Simulation summary

Crystal; System; Method; Remark; Result
bare Mo(110); reaction Mo(MeCp)(CO)2(NO) → Mo(MeCp)(CO)2* + NO* (Mo(MeCp)(CO)2(NO) = dicarbonyl(methylcyclopentadienyl)(nitrosyl)molybdenum), 1.12 nm² cell; RPBE//r2SCAN+rVV10; "r2SCAN+rVV10 missed its lab check on barriers; the adsorbed molecule has a nearly broken bond"; reaction barrier from the adsorbed state 1.47 eV
bare Cu(111); "reaction Et* → CH2=CH2* + H* (ligand's decomposition on a metal; following C2H6 → Et* + H), 0.88 nm² cell"; RPBE//r2SCAN+rVV10; -; "reaction barrier 0.88 eV; reverse barrier 0.51 eV"